Crystal & Space group & Case & Method & Remark & Substitution energy E$_{sub}$ [eV] \\
\hline
monoclinic AuCu$_{3}$In & C2/c, No. 15 & lead substitutional on indium, 1-in-6 replacement & r2SCAN+rVV10+SOC & doubtful: it includes the strain energy of another functional's geometry & 1.15 \\